DFT results

MgTa3S6 [P6322]
functional: r2SCAN
DOS at E<sub>F</sub>: 0.30 per eV per atom